Simulation summary

At the r2SCAN+U level, F8 Mn2 Na1 V1 (Cmmm) shows a mean Bader charge (Na) of 0.91 e, a mean Bader charge (Mn) of 1.67 e, a mean Bader charge (V) of 2.13 e and a mean Bader charge (F) of -0.80 e.

At the r2SCAN level, Au6 In1 Ti1 (C2/m) shows an elastic constant (C44) of 41.0 GPa, an elastic constant (C55) of 29.6 GPa, an elastic constant (C66) of 42.8 GPa, an elastic constant (C15) of -14.4 GPa, an elastic constant (C25) of -3.4 GPa and an elastic constant (C35) of 6.3 GPa.